| crystal | space group | theory | remark | mixing energy relative to Ir and Ni in the Fm$\bar{3}$m structure [meV per atom] |
|---|---|---|---|---|
| Ir$_3$Ni | #221 | DFT (LDA) | doubtful: it includes the strain energy of another functional's geometry | 104.5 |
| IrNi | #123 | DFT (PBEsol) | doubtful: it includes the strain energy of another functional's geometry | 48.74 |